First-principles data

crystal; symmetry; theory; remark; result
Sn5TeS4; C2/m; r2SCAN+rVV10; -; "lightness (L*) 81; a* value 1; color parameter b* -2; C* 2"
Rb4Au2IBr; P2/m; HSE06; -; calculated band-gap energy 3.4 eV
RbFeIrO6; C2; r2SCAN+U; -; "per-atom electron population of the occupied O(2p) states 4.8; barycentre of the filled part of the O 2p band referenced to the valence band edge Ev -3.12 eV"
MgCu2In intermetallic; Fm-3m; r2SCAN; -; "per-atom electron population of the occupied Cu(3d) states 9.8; occupied Cu 3d band center relative to the Fermi level -3.51 eV; per-atom electron population of the occupied In(5s) states 1.4; occupied In 5s band center relative to the Fermi level -6.52 eV; per-atom electron population of the occupied In(5p) states 3.3; occupied In 5p band center relative to the Fermi level -3.36 eV"
Tl5AtCl4; C2/m; r2SCAN+rVV10; -; valence-band separation Ev1 − Ev2 0.36 eV
La2TiIr3Si4 (lanthanum titanium iridium silicide); P-4m2; r2SCAN; metallic, and in good metals electrons carry most of the heat; "K/G 3.69; vl 4.74 km s⁻¹; vt 2.11 km s⁻¹; average elastic wave velocity vm 2.39 km s⁻¹; TD 270 K; κL,min 0.72 W m-1 K-1"
NiCu2Al2 intermetallic; C2/c; r2SCAN; -; "interband ε2 at 0.5 eV 56; interband ε2 at 0.75 eV 34; interband ε2 at 1 eV 33; interband ε2 at 1.25 eV 18; interband ε2 at 1.5 eV 12; interband ε2 at 2 eV 12"
BaYbSi4N7; P63mc; r2SCAN; -; "Vzz at the Ba nucleus -0.23 ×10²¹ V/m²; asymmetry parameter η of the Ba EFG tensor 0.84; unsigned quadrupole coupling constant (QCC) of Ba 1.32 MHz; highest zero-field quadrupole resonance frequency of the Ba nuclei 0.735 MHz"
Pt2AgZn6 intermetallic; C2/m; r2SCAN; -; second-order elastic constant C46 0.4 GPa
monoclinic double perovskite Sr2CrSbO6; C2/m; r2SCAN+U; -; "K/G 2.43; vl 6.62 km s⁻¹; vt 3.41 km s⁻¹; average elastic wave velocity vm 3.82 km s⁻¹; TD 493 K; κL,min 1.4 W m-1 K-1"
SrSc2Mg9 intermetallic; R-3m; r2SCAN; -; "Sr 4d PDOS at EF (states/eV/Sr atom) 0.87; Sc 3d PDOS at EF (states/eV/Sc atom) 2.14"
CeV2O5; Cmcm; r2SCAN+U; -; "per-atom electron population of the occupied O(2p) states 4.9; barycentre of the filled part of the O 2p band referenced to the valence band edge Ev -4.72 eV"
Cu5Zn4Te3O18; C2/c; r2SCAN; -; E_form -1.1 eV atom⁻¹
Ca3BiP; Pm-3m; r2SCAN+rVV10; -; mean atomic volume 31 Å³/atom
LaMnRuSi2 (lanthanum manganese ruthenium silicide); I-4m2; r2SCAN; -; "reflectivity (450 nm) 46 %; reflectivity (550 nm) 49 %; reflectivity (633 nm) 52 %; reflectivity (650 nm) 53 %"
NbSb3(PO4)6; R3; r2SCAN; -; "Vzz at the Nb nucleus 3.30 ×10²¹ V/m²; asymmetry parameter η of the Nb EFG tensor 0.00; unsigned quadrupole coupling constant (QCC) of Nb 25.5 MHz; highest zero-field quadrupole resonance frequency of the Nb nuclei 4.25 MHz"
CuZnP4O12; C2/c; r2SCAN shifted to the HSE06 gap; -; "refractive index extrapolated to infinite wavelength 1.60; electronic contribution to the dielectric constant 2.57; optical constant n at 589 nm 1.61; Δn (long-wavelength limit) 0.065; birefringence value (Δn) at λ = 589 nm 0.072; constringence 70"
LaPt3Si (lanthanum platinum silicide); P4mm; r2SCAN; -; "ħω_p (intraband, unscreened) 4.40 eV; unscreened plasma energy (minimum over polarisation directions) 3.98 eV; lowest plasmon frequency 13.98 eV; −ε′/ε″ (633 nm) 0.29; αs (opaque sample) 42 %; daylight transmittance of a 10 nm film 28 %"
NiIrCuGa intermetallic; Pmmm; r2SCAN; -; "ħω_p (intraband, unscreened) 5.30 eV; unscreened plasma energy (minimum over polarisation directions) 5.07 eV; lowest plasmon frequency 18.14 eV; −ε′/ε″ (633 nm) 0.26; αs (opaque sample) 36 %; daylight transmittance of a 10 nm film 24 %"
LiSr2C3H; P4/mbm; r2SCAN; -; "minimum C–C interatomic distance 1.33 Å; minimum lithium–hydrogen bond distance d_min 1.98 Å; minimum strontium–hydrogen bond distance d_min 2.63 Å"
Ba2CaLaTe4 (barium calcium lanthanum telluride); P2/m; r2SCAN+rVV10; -; incompressibility 41 GPa
Cr6GaAs (chromium gallium arsenide); R-3; r2SCAN; -; "per-atom electron population of the occupied Cr(3d) states 5.0; occupied Cr 3d band center relative to the Fermi level -2.53 eV; per-atom electron population of the occupied Ga(4s) states 1.2; occupied Ga 4s band center relative to the Fermi level -7.78 eV; per-atom electron population of the occupied Ga(4p) states 2.8; occupied Ga 4p band center relative to the Fermi level -3.39 eV"
Sr2GaSbTe5; Cmc21; r2SCAN; -; r2SCAN Eg w/o SOC 0.62 eV
ZnGa3 intermetallic; P4/mmm; r2SCAN; -; "reflectivity (450 nm) 90 %; reflectivity (550 nm) 88 %; reflectivity (633 nm) 89 %; reflectivity (650 nm) 89 %"
Mn3Fe intermetallic; Cmcm; r2SCAN; -; E_form 0.1 eV atom⁻¹
CaMg5Sn6 intermetallic; Immm; r2SCAN; -; "second-order elastic constant C44 10.4 GPa; second-order elastic constant C55 20.8 GPa; second-order elastic constant C66 13.7 GPa"
Y5Ni6 intermetallic; Cmmm; r2SCAN; -; "reflectivity (450 nm) 56 %; reflectivity (550 nm) 59 %; reflectivity (633 nm) 61 %; reflectivity (650 nm) 61 %"
GdCuZn2 intermetallic; Cmcm; r2SCAN; -; "ρλ product along the least favorable axis 17.3 ×10⁻¹⁶ Ω m²; charge-current spin polarization Pj -2 %"
KSr2YBr8; P2/m; r2SCAN+rVV10; -; "me* (DOS) 12 m0; Nc at 300 K 1e+21 per cm³; energy difference between the first and second conduction bands 0.00 eV; effective mass (holes) 15 m0; mdh* 11 m0; valence band effective density of states Nv at 300 K 9.6e+20 per cm³"
NbON; P1; r2SCAN shifted to the HSE06 gap; -; "refractive index extrapolated to infinite wavelength 2.94; electronic contribution to the dielectric constant 8.64; optical constant n at 589 nm 3.19; Δn (long-wavelength limit) 0.203; birefringence value (Δn) at λ = 589 nm 0.285; direct absorption onset at α = 1 μm⁻¹ 2.78 eV"
Ni2TaIn intermetallic; P4/mmm; r2SCAN; -; E_form -0.2 eV atom⁻¹
Mg2FeRuO6; R3; r2SCAN+U; -; "elastic shear modulus 89.8 GPa; modulus of elasticity 231 GPa; Poisson's ratio ν 0.29; mass density 4.89 g/cm³; K 181 GPa; AU 0.08"